formula  space group  theory  formation energy [eV/atom]  lab value
CsRbTc<sub>2</sub>Br<sub>6</sub>  No. 225  DFT (r2SCAN)  -0.98  -
DyRuB2  Pnma  DFT (PBE)  -0.60  -
rock salt zirconium nitride  No. 225  DFT (PBE)  -1.73  formation enthalpy -87 kcal/mol (298 K)
ZrCuB  No. 47  DFT (r2SCAN)  -0.52  -
MnSc<sub>2</sub>TaN<sub>4</sub>  No. 63  DFT (r2SCAN)  -1.58  -
LiCuAl<sub>2</sub>Se<sub>4</sub>  No. 82  DFT (r2SCAN)  -1.00  -
Y<sub>2</sub>MoO<sub>6</sub>  No. 12  DFT (r2SCAN)  -3.13  -
CsSrSF  P4/nmm  DFT (r2SCAN)  -2.62  -
NaRuO<sub>3</sub>  No. 227  DFT (r2SCAN)  -1.33  -
CsMnScTe<sub>3</sub>  No. 63  r2SCAN+rVV10  -1.22  -
Y<sub>2</sub>Cu<sub>9</sub>Al<sub>8</sub>  No. 166  DFT (r2SCAN)  -0.38  -
Li2MnSiO4  Cmc21  DFT (PBE)  -2.23  -
MgTiCu<sub>2</sub>  No. 225  DFT (r2SCAN)  -0.08  -
LiGaMo2O8  P-1  DFT (r2SCAN)  -2.15  -
CeMg<sub>2</sub>Si<sub>2</sub>  No. 123  DFT (PBE)  -0.43  -
UPd2Al3  P6/mmm  DFT (PBE)  -0.58  -
MnW<sub>2</sub>O<sub>7</sub>  No. 148  DFT (r2SCAN)  -2.20  -
HgTl<sub>2</sub>O  No. 166  HSE06+D3  -0.33  -
RbSn<sub>2</sub>  No. 194  DFT (r2SCAN)  -0.23  -
orthorhombic MnFeP  -  DFT (PBE)  -0.56  -
Th<sub>2</sub>Au  No. 140  DFT (r2SCAN)  -0.46  -
ZnNiGa<sub>2</sub>S<sub>4</sub>  No. 82  DFT (r2SCAN)  -0.68  -
Be2PN3  Cmc21  hybrid DFT (HSE06)  -1.06  -
LiBa<sub>2</sub>AlSi<sub>2</sub>  No. 25  DFT (r2SCAN)  -0.41  -
CsCaAs  No. 129  DFT (r2SCAN)  -1.06  -
SrVHO<sub>2</sub>  No. 123  r2SCAN+rVV10  -2.33  -
eta-Hf<sub>3</sub>N<sub>2</sub>  -  r2SCAN+rVV10  -1.68  -
Ni4BeAl  P4/mmm  DFT (r2SCAN)  -0.43  -
Na2Fe2MoO5  P21  r2SCAN+U  -1.78  -
Ac2HfSeS4  Pmc21  r2SCAN+rVV10  -2.27  -
BaPbCu<sub>2</sub>F<sub>8</sub>  No. 97  DFT (r2SCAN)  -2.61  -
Na<sub>3</sub>NiH<sub>5</sub>  No. 107  DFT (r2SCAN)  -0.23  -